Task: estimate the PBEsol with ACBN0's U's result for Cu1 I3 Li2 (Cmc2_1).
Answer: average p-shell U value of the most electronegative anion from the ACBN0 functional 3.5 eV